[SCAN] orthorhombic In4P2NSb (Pmm2, No. 25) (remark: doubtful: it includes the strain energy of another functional's geometry): mixing enthalpy with respect to Pmm2 In4N3Sb and Pmm2 In4P3Sb = 33.90 meV per atom